Calculated properties

PBEsol+DMFT gives a two-dimensional structure of LiCrBr4 a largest paramagnetic-state d-shell local moment at long times of 3.164 μB and a maximum instantaneous local moment of a d shell of 3.333 μB. PBEsol+DMFT gives the (101) facet of iron indium sulfide (FeIn2S4) (I-42m) (9.9 Å slab) a largest paramagnetic-state d-shell local moment at long times of 3.268 μB and a maximum instantaneous local moment of a d shell of 3.354 μB.